DFT results

CaCo3 in R-3m was studied in r2SCAN meta-GGA, where its density equals 6.05 g/cm³, its energy above competing phases equals 121 meV/atom, its cohesive energy equals 3.94 eV/atom and its states at Fermi level equals 0.54 per eV per atom.